At the rev-vdW-DF2 level, the band of the torsion of OH bonded to Si (one mode per cell) at the reacting site before the step O-HfCl3* + HCOOH → O-HfCl2(O2CH)* + HCl (earlier: HfCl4 binds at O-H and loses Cl as HCl) on hydroxylated α-cristobalite SiO2(101) (single silanols, 4.9 OH/nm²) (lateral cell size 1.6 nm²) (remark: not checked against measurements) shows an infrared intensity (per cell, field normal to the surface) of 2.9 km/mol. At the LAK ΔSCF on r²SCAN geometries level, a hydroxyl's O at interstitial H (charge +1) in amorphous oxide with a metal composition of In:Ga:Zn = 3:1:2 (remark: a learned potential made the glass; without the cell's charged background, about 0.2 eV higher per unit of positive charge; some sites aren't minima in HSE06; some sites include a lasting rearrangement of the glass) shows a core-level O 1s binding-energy shift (relative to its element's mean in the defect-free film, mean over 29 sites) of 1.61 eV, a core-level O 1s binding-energy shift (relative to its element's mean in the defect-free film, lowest of 29 sites) of 0.85 eV, a core-level O 1s binding-energy shift (relative to its element's mean in the defect-free film, highest of 29 sites) of 2.21 eV, a core-level O 1s binding-energy shift (relative to its element's mean in the defect-free film, mean over the 9 sites where it's bonded to 2 In and 1 Zn) of 1.66 eV and a core-level O 1s binding-energy shift (relative to its element's mean in the defect-free film, mean over the 6 sites where it's bonded to 3 In) of 1.69 eV. According to ωB97M-V//ωB97X-D3(BJ), gaseous Ni(SiHCl2)(dmap) (dmap: 1-dimethylamino-2-propoxide) (remark: a ground state's spin is unsure) has an energy of the singlet relative to the triplet of 12.3 kJ/mol. At the DFT (r2SCAN) level, a freestanding 1.27-nm-diameter nanowire oriented along the [001] direction of TiAl (P4/mmm, No. 123) (4-atom-cell indexing, 32-atom period of composition Al16Ti16, T = 300 K, transport along the wire axis, atomic-sphere projection) (remark: magnetic here, unlike the bulk, perhaps spuriously) shows a share of the ballistic conductance (on the undercoordinated atoms) of 60.0 %. At the dielectric-dependent r²SCAN hybrid on r²SCAN geometries level, Ge substituting for Si at the C-core basal-plane 90° Shockley partial in SiC (P6_3mc, No. 186) (4H polytype, Burgers vector 1/3⟨1-100⟩, line along ⟨11-20⟩, glide plane (0001), core structure: glide set, with the single-period reconstruction, one defect per 12.3 Å of line) (remark: the same calculation in r2SCAN missed its lab check in Si) shows a binding energy to the dislocation (positive if they attract, charge 0) of 0.26 eV. According to rev-vdW-DF2//r²SCAN+rVV10, the reaction Ni* + PF3(g) → Ni(PF3)(g) at the added Ni atom (originally bonded to 3 Ni) on Ni(111) with an adatom (1.30 nm² cell) (remark: not checked against measurements) has an overall reaction energy per atom removed of 1.64 eV. According to DFT (r2SCAN), monoclinic ZrO2 (P21/c) alloyed with Ba and Nb at 6.25% and 12.5% of the metal sites, respectively (fully relaxed, single Zr26Nb4Ba2O64 SQS) (remark: not checked against measurements) has a mean optical permittivity of 5.00. According to PBEsol on r²SCAN geometries, La on Ta's site in amorphous TaN (mean over sites) (remark: not checked against measurements; a learned potential made the glass; some hops don't start from their lowest state; some hops differ from the host atom's; only 2 sites gave a value; sites were chosen for an easy hop of the host's atom) has a binding energy to a neighbouring Ta vacancy (positive if they attract) of 1.64 eV.